DFT results

r2SCAN meta-GGA predicts that one added water molecule (whole or as two hydroxyls) in amorphous In-Ga-Zn oxide (In:Ga:Zn = 2:1:3) (at a site beside a void where it rests at charge 0 as two hydroxyls, with O bonded to Zn at 2.08 Å, In at 2.20 Å, In at 2.30 Å, and O bonded to Zn at 2.00 Å, Zn at 2.01 Å, Zn at 2.31 Å) (remark: a learned potential made the glass; not checked against measurements, and a related check on crystals missed; one site in one model; includes a lasting rearrangement of the glass) has a reaction energy for dissociation of the molecule into two hydroxyls of -0.49 eV.

PBEsol ΔSCF on r2SCAN+rVV10 geometries gives an O atom (in C4H10AlO; bonded to C and Al, and to Ru of the surface) of reacted AlMe2(OiPr) (split into C4H10AlO (on Ru) and CH3 (on Ru)) on bare Ru(0001) (coverage 0.99 per nm²) (remark: its lab check passed, but had no case like this; other products may be lower) a binding energy of the O 1s photoemission line (zero at the Fermi level, calibrated using one measured line) of 531.27 eV.

r2SCAN meta-GGA predicts that S substituting for Al at the NiAl(110)/Ta-terminated WC-type TaN(0001) coincidence interface (on the most open Al position, 1 solute per 1.51 nm², 13:20 surface-cell ratio, 16.1° in-plane rotation, TaN under 1.5% and -0.6% strain) (remark: not checked against measurements; an idealized interface, with no sites tried inside the TaN) has a solute segregation energy, referenced to a substitutional site in bulk NiAl (negative values favour segregation) of -1.69 eV.

scalar-relativistic r2SCAN predicts that the Cu + Bi system (two neutral atoms in free space) (lowest-energy electronic state found) has a ΔE from the lowest to the next-lowest electronic configuration found at R = 0.35 Å of 0.70 eV, a ΔE from the lowest to the next-lowest electronic configuration found at R = 0.4 Å of 0.24 eV, a ΔE from the lowest to the next-lowest electronic configuration found at R = 1 Å of 0.73 eV, a ΔE from the lowest to the next-lowest electronic configuration found at R = 1.1 Å of 0.18 eV, a ΔE from the lowest to the next-lowest electronic configuration found at R = 1.2 Å of 0.68 eV and a ΔE from the lowest to the next-lowest electronic configuration found at R = 1.3 Å of 0.06 eV.